Computed values

IrPtSn2 in No. 51, 193Ir Mössbauer effect / r2SCAN / isomer shift (IS) at the Ir site relative to Ir metal: -0.24 mm/s
IrPd3Ge4 in No. 6, 193Ir Mössbauer effect / r2SCAN / isomer shift (IS) at the Ir site relative to Ir metal: -0.51 mm/s
Ni3Ir in Imm2, 193Ir Mössbauer spectrum / r2SCAN / isomer shift (IS) at the Ir site relative to Ir metal: 1.07 mm/s
La3IrSb in No. 62, 193Ir Mössbauer effect / r²SCAN+rVV10 / isomer shift (IS) at the Ir site relative to Ir metal: 3.28 mm/s
NaSrIrH6 in No. 216, 193Ir Mössbauer effect / r2SCAN / isomer shift (IS) at the Ir site relative to Ir metal: 0.42 mm/s / nuclear quadrupole splitting of Ir: 0.00 mm/s
Zr2Co2Ir in No. 71, 193Ir Mössbauer effect / r2SCAN / isomer shift (IS) at the Ir site relative to Ir metal: 1.52 mm/s
SrTiIr in P4/nmm, 193Ir Mössbauer spectrum / r2SCAN / isomer shift (IS) at the Ir site relative to Ir metal: 2.95 mm/s
IrAu4Zn5 in No. 123, 193Ir Mössbauer effect / r2SCAN / isomer shift (IS) at the Ir site relative to Ir metal: -1.19 mm/s